TaNbVN3 (P3m1); r2SCAN meta-GGA; lattice parameter a: 2.891 Å; c: 8.407 Å; mass per unit volume: 10.01 g/cm³; ⟨d_NN⟩: 2.162 Å
WMoO6 (Pm), +2% biaxial strain in the (001) plane, other dimensions held; DFT-LDA (remark: doubtful); m_h* (harmonic average over directions): 1.810 m0
Pd-Pt compound PdPt3 (Pm-3m, No. 221); DFT (PBEsol) (remark: doubtful); mean magnitude of the group velocity on the Fermi surface: 2.929 10⁵ m/s
CdHgTe2 (R3m), +1.5% uniaxial strain along [0001]; DFT (PBEsol); strain energy: 1.196 meV per atom; uniaxial stress (tension positive): 0.799 GPa
gallium scandium oxide GaScO3 (Cm, No. 8); DFT-LDA; V/N: 10.9 A^3/atom
Pd-In compound PdIn (Pm-3m, No. 221); PBE+SOC; electronic density of states near the Fermi level (within about 0.2 eV): 0.380 states/eV per atom; mean magnitude of the group velocity on the Fermi surface: 9.302 10⁵ m/s
SnS2, sheet; PBE+D3(BJ); VBM depth below vacuum: 6.74 eV
europium telluride (Fm-3m, No. 225), -1% strain applied along the [111] axis; DFT (PBE); total magnetic moment per atom: 3.49 μB/atom